Calculated properties

[r2SCAN meta-GGA] diamond cubic Si, Zr_i defect, ground-state configuration in each charge state (remark: the spin is unsure): algebraically smallest eigenvalue of Pij, the elastic dipole tensor, in the 0 charge state (positive if the crystal expands) = 7.8 eV, intermediate eigenvalue of the elastic dipole tensor in charge state 0 (positive for lattice expansion) = 8.4 eV, largest principal value of the elastic dipole tensor in charge state 0 (positive for lattice expansion) = 8.4 eV
[DD-r2SCAN] beta-SiC, Ni_Si defect, ground-state configuration in each charge state (remark: not checked against measurements): algebraically smallest eigenvalue of Pij, the elastic dipole tensor, in the 0 charge state (positive if the crystal expands) = -2.2 eV, intermediate eigenvalue of the elastic dipole tensor in charge state 0 (positive for lattice expansion) = 5.3 eV, largest principal value of the elastic dipole tensor in charge state 0 (positive for lattice expansion) = 5.3 eV